According to PBE+D3(BJ), rhombohedral ordered InSe0.5S0.5 (space group R3m) has a unit-cell parameter a of 3.967 Å, a unit-cell parameter c of 24.47 Å, a crystallographic density D_x of 5.090 g/cm³, an average nearest-neighbor distance of 2.599 Å, a Se–neighbour distance averaged over the 3 closest atoms of 2.641 Å and a S–neighbour distance averaged over the 3 closest atoms of 2.556 Å.
At the DFT (PBEsol) level, Pt substituting for Ni in 1T-NiTe2 (space group P-3m1) (1 in 9) shows a unit-cell parameter a of 3.878 Å, a unit-cell parameter c of 5.108 Å, an average bond length at the dopant site (6 nearest neighbors) of 2.670 Å and a relative change in volume per atom of 1.284 %.